Simulation summary

- Pt5AlP in P4/mmm, no. 123: r²SCAN density 16.40 g/cm³, energy above competing phases -31 meV/atom, cohesive energy 5.72 eV/atom, states at Fermi level 0.12 per eV per atom
- HfNi4P2 in P42/mnm, no. 136: r²SCAN density 9.46 g/cm³, energy above competing phases -19 meV/atom, cohesive energy 5.34 eV/atom, states at Fermi level 0.77 per eV per atom
- calcium-ferrite-type CaGa2O4 in Pnma, no. 62: r²SCAN density 5.63 g/cm³, energy above competing phases 8 meV/atom, cohesive energy 5.18 eV/atom
- Fe5Ga3Ge2 in Cmcm, no. 63: r²SCAN density 7.64 g/cm³, energy above competing phases 45 meV/atom, cohesive energy 4.01 eV/atom, states at Fermi level 0.36 per eV per atom
- AgCdGaTe3 in Cc, no. 9: r²SCAN+rVV10 density 5.88 g/cm³, energy above competing phases 21 meV/atom, cohesive energy 2.86 eV/atom
- CsCl-type ScPt: revTPSS density 11.42 g/cm³, states at Fermi level 0.61 per eV per atom
- Sr2ZnS3 in Pnma, no. 62: r²SCAN+rVV10 density 4.00 g/cm³, energy above competing phases 28 meV/atom, cohesive energy 4.42 eV/atom
- Ca4MgO5 in C2/m, no. 12: r²SCAN density 3.40 g/cm³, energy above competing phases 64 meV/atom, cohesive energy 5.53 eV/atom
- K2Cd3SnAs4 in Cm, no. 8: r²SCAN+rVV10 density 5.04 g/cm³, energy above competing phases -10 meV/atom, cohesive energy 2.57 eV/atom, states at Fermi level 0.08 per eV per atom
- MgGeP2 in I-42d: r²SCAN density 2.99 g/cm³, energy above competing phases 5 meV/atom, cohesive energy 3.50 eV/atom [measured: MgGeP2 (sphalerite, F-43m): density = 2.92 g/cm³ (298 K, X-ray)]
- Mn6SiB2 in Immm, no. 71: r²SCAN density 6.69 g/cm³, energy above competing phases 85 meV/atom, cohesive energy 4.30 eV/atom, states at Fermi level 0.44 per eV per atom
- ZrWMo in Imma: r²SCAN density 11.17 g/cm³, energy above competing phases 4 meV/atom, cohesive energy 6.56 eV/atom, states at Fermi level 0.46 per eV per atom
- BaW2O6 in C2/m, no. 12: r²SCAN density 7.32 g/cm³, energy above competing phases 67 meV/atom, cohesive energy 6.44 eV/atom
- La3Tl in Pm-3m, no. 221: r²SCAN density 7.88 g/cm³, energy above competing phases 3 meV/atom, cohesive energy 3.79 eV/atom, states at Fermi level 1.13 per eV per atom
- beta-molybdenum digermanide: r²SCAN density 8.88 g/cm³, energy above competing phases 47 meV/atom, cohesive energy 4.56 eV/atom, states at Fermi level 0.12 per eV per atom [measured: density = 8.91 g/cm³ (β, MoSi2 type, X-ray)]
- B1 titanium carbide: revTPSS density 4.94 g/cm³, states at Fermi level 0.14 per eV per atom [measured: density = 4.93 g/cm³ (face-centred cubic, 298 K)]
- gadolinium pyrogermanate in P1, no. 1: r²SCAN density 6.63 g/cm³, energy above competing phases 8 meV/atom, cohesive energy 6.02 eV/atom [measured: Gd2Ge2O7 (phase not stated): density = 6.7 g/cm³]
- IrO2 in P42/mnm: r²SCAN density 11.70 g/cm³, cohesive energy 5.22 eV/atom, states at Fermi level 0.469 per eV per atom [measured: density = 11.7 g/cm³ (tetragonal, 298 K), cohesive energy = 4.6736 eV per atom (tetragonal, 0 K)]
- PtTe5 in P-3m1, no. 164: r²SCAN density 7.37 g/cm³, energy above competing phases 64 meV/atom, cohesive energy 2.99 eV/atom, states at Fermi level 0.03 per eV per atom
- DyPdSb in P63mc, no. 186: r²SCAN density 9.65 g/cm³, energy above competing phases 63 meV/atom, states at Fermi level 0.07 per eV per atom
- L12 MnZn3 in Pm-3m, no. 221: r²SCAN density 7.54 g/cm³, energy above competing phases -20 meV/atom, cohesive energy 2.01 eV/atom, states at Fermi level 0.37 per eV per atom
- SrMg2Ga2N4 in Cm, no. 8: r²SCAN density 4.77 g/cm³, energy above competing phases -28 meV/atom, cohesive energy 4.17 eV/atom [measured: SrMg2Ga2N4 (tetragonal, I4/m): density = 4.77 g/cm³ (173 K, calculated from X-ray cell)]
- Th4SiAs3 in P2/c, no. 13: r²SCAN+rVV10 density 9.04 g/cm³, energy above competing phases -1 meV/atom, cohesive energy 6.30 eV/atom, states at Fermi level 0.54 per eV per atom
- chalcopyrite copper indium sulfide in I-42d, no. 122: r²SCAN+rVV10 density 4.81 g/cm³, energy above competing phases -33 meV/atom, cohesive energy 3.87 eV/atom [measured: density = 4.75 g/cm³ (chalcopyrite)]
- MgTeF6 in R-3: r²SCAN density 3.86 g/cm³, energy above competing phases 101 meV/atom, cohesive energy 3.89 eV/atom
- NdCo2Ga5 in Immm, no. 71: r²SCAN density 7.70 g/cm³, energy above competing phases 40 meV/atom, states at Fermi level 0.49 per eV per atom
- CaNi4In6 in P-6m2: r²SCAN density 7.80 g/cm³, energy above competing phases 98 meV/atom, cohesive energy 3.41 eV/atom, states at Fermi level 0.38 per eV per atom
- AgCuZnGeTe4 in I-4: r²SCAN+rVV10 density 5.99 g/cm³, energy above competing phases 24 meV/atom, cohesive energy 3.04 eV/atom
- SmCoAsO in P4/nmm, no. 129: r²SCAN density 7.77 g/cm³, energy above competing phases -30 meV/atom, states at Fermi level 0.23 per eV per atom
- BaSi6N8 in Imm2, no. 44: r²SCAN+rVV10 density 3.88 g/cm³, energy above competing phases -16 meV/atom, cohesive energy 6.01 eV/atom
- SrMn7O12 in Im-3: r²SCAN density 5.45 g/cm³, energy above competing phases -13 meV/atom, cohesive energy 5.15 eV/atom, states at Fermi level 0.13 per eV per atom
- BaNi4O8 in R-3m, no. 166: r²SCAN+U density 4.68 g/cm³, energy above competing phases 41 meV/atom